DFT results

DFT-PBEsol predicts that rubidium scandium sulfide (RbScS2) [R-3m] (remark: without LO-TO splitting) has an ω_max(Γ) of 326 cm^-1.